{"compound": "Al2TeSe2", "space_group": "P1", "system": "on the lattice of Ga2TeSe2", "method": "DFT-PBEsol", "calculated lowest direct band-gap energy E_dir [eV]": 2.036}
{"compound": "NpCuSbO", "space_group": "P4/nmm", "method": "DFT-PBEsol", "magnetic moment [μB/atom]": 0.83}
{"compound": "C5FeO5", "space_group": "C2/c", "system": "at 6 GPa", "method": "HSE06+D3", "calculated bandgap [eV]": 4.67}
{"compound": "PtPd6Ge4", "space_group": "P3m1", "method": "BEEF-vdW", "density of states within about 0.4 eV of the Fermi energy [states/eV per atom]": 0.347}
{"compound": "Ca2CrAs3", "space_group": "P-1", "method": "DFT-HSE06", "calculated bandgap [eV]": 0.00}
{"compound": "WCuSr2O6", "space_group": "I4/m", "system": "-0.75% biaxial strain in the (100) plane", "method": "DFT-r2SCAN", "density of states within about 0.2 eV of the Fermi energy [states/eV per atom]": 0.292, "E_strained − E_unstrained [meV atom⁻¹]": 1.252, "avg. in-plane stress (+ = tension) [GPa]": -1.879}
{"compound": "CoAu2Nb", "space_group": "P4/mmm", "method": "PET-OMat-S (machine-learned potential)", "remark": "doubtful: it relaxed to a cell whose proportions differ from the given one's by over 8%", "formation energy [eV/atom]": 0.17}
{"compound": "Ni3Cu3Co2", "space_group": "Pm", "method": "DFT (LDA)", "density of states within about 0.2 eV of the Fermi energy [states/eV per atom]": 1.042, "spin polarisation near the Fermi level [%]": -67.88, "highest spin magnetic moment among all atomic sites [μB]": 1.600}